## Rb2CuVI6 (C2)
r²SCAN+U+rVV10 results
Cu NQCC (absolute value): 7.91 MHz
highest NQR transition frequency for Cu: 4.29 MHz
Vzz(V): -6.21 ×10²¹ V/m²
asymmetry parameter of the electric field gradient at V: 0.24
V NQCC (absolute value): 7.81 MHz
highest NQR transition frequency for V: 1.66 MHz

## Sc2ZrGa2 (P4/mbm)
r2SCAN results
Zr NQCC (absolute value): 22.5 MHz
highest NQR transition frequency for Zr: 6.74 MHz
Vzz(Ga): 7.50 ×10²¹ V/m²
asymmetry parameter of the electric field gradient at Ga: 0.86
Ga NQCC (absolute value): 31.0 MHz
highest NQR transition frequency for Ga: 17.3 MHz

## TlFeIrO6 (P312)
r²SCAN+U results
O NQCC (absolute value): 4.68 MHz
highest NQR transition frequency for O: 1.29 MHz

## BaAl2Si2 (I4/mmm)
r2SCAN results
Al NQCC (absolute value): 3.52 MHz
highest NQR transition frequency for Al: 1.06 MHz
Vzz(Si): -4.07 ×10²¹ V/m²
asymmetry parameter of the electric field gradient at Si: 0.00

## CuTaTe2 (P21/m)
r2SCAN results
Ta NQCC (absolute value): 445 MHz
highest NQR transition frequency for Ta: 89.1 MHz

## BaMnSe3 (C2/c)
r²SCAN+rVV10 results
Mn NQCC (absolute value): 11.2 MHz
highest NQR transition frequency for Mn: 3.13 MHz

## C8H6N6NiZn (C2/c)
r²SCAN+rVV10 results
Ni NQCC (absolute value): 30.5 MHz
highest NQR transition frequency for Ni: 15.2 MHz

## CaLa2YRu (P4/mmm)
r2SCAN results
La NQCC (absolute value): 17.4 MHz
highest NQR transition frequency for La: 3.51 MHz
Vzz(Y): -10.4 ×10²¹ V/m²
asymmetry parameter of the electric field gradient at Y: 0.00
Vzz(Ru): -2.34 ×10²¹ V/m²
asymmetry parameter of the electric field gradient at Ru: 0.00

## ordered Na0.5Li1.5ThSe3 (C2/m)
r2SCAN results
Th NQCC (absolute value): 724 MHz
highest NQR transition frequency for Th: 210 MHz

## Ti6PtSb (Pm-3)
r2SCAN results
Sb NQCC (absolute value): 2.57 MHz
highest NQR transition frequency for Sb: 0.719 MHz

## Ti2NiB2 (Cmmm)
r2SCAN results
Ni NQCC (absolute value): 12.5 MHz
highest NQR transition frequency for Ni: 6.26 MHz
Vzz(B): 0.18 ×10²¹ V/m²
asymmetry parameter of the electric field gradient at B: 0.49
B NQCC (absolute value): 0.175 MHz
highest NQR transition frequency for B: 0.091 MHz

## ZrTi2Nb2 (P2/c)
r2SCAN results
Ti NQCC (absolute value): 14.5 MHz
highest NQR transition frequency for Ti: 3.10 MHz
Vzz(Nb): 9.40 ×10²¹ V/m²
asymmetry parameter of the electric field gradient at Nb: 0.27
Nb NQCC (absolute value): 72.8 MHz
highest NQR transition frequency for Nb: 12.1 MHz

## ordered Mg0.25Zn0.75Ni (P4/mmm)
r2SCAN results
Ni NQCC (absolute value): 6.57 MHz
highest NQR transition frequency for Ni: 3.32 MHz

## CrPd12Cu6 (R-3)
r2SCAN results
Cu NQCC (absolute value): 3.46 MHz
highest NQR transition frequency for Cu: 1.87 MHz

## CePd2Zn3 (P6/mmm)
r2SCAN results
Zn NQCC (absolute value): 15.9 MHz
highest NQR transition frequency for Zn: 4.33 MHz

## ScMoNi6 (Pmm2)
r2SCAN results
Mo NQCC (absolute value): 1.66 MHz
highest NQR transition frequency for Mo: 0.476 MHz